Simulation summary

Task: estimate the DD-PBE0 on HSE06 geometries result for a substitutional vanadium atom in diamond cubic Si (charge 0, spin 1/2, about D2d symmetry, nucleus: V with 4 Si at 2.45 to 2.46 Å, part of the defect and with the most spin) (remark: not checked against measurements; the ground state is unsure; sensitive to the k-mesh).
Answer: ⁵¹V nuclear quadrupole coupling constant (NQCC) -4.89 MHz